Q: What does transition-state theory on rev-vdW-DF2//r2SCAN+rVV10 give for the reaction Hf(OiPr)4 → Hf(OiPr)3* + OiPr* (Hf(OiPr)4 = tetraisopropoxohafnium) on pristine Ru(0001) (supercell area 1.57 nm², p_gas = 10 Pa) (remark: this method missed its lab check on sticking probabilities; the saddle may be that of another motion)?
A: The log10 of the rate constant of the reaction from the adsorbed state in s⁻¹ (250 °C) is 8.1.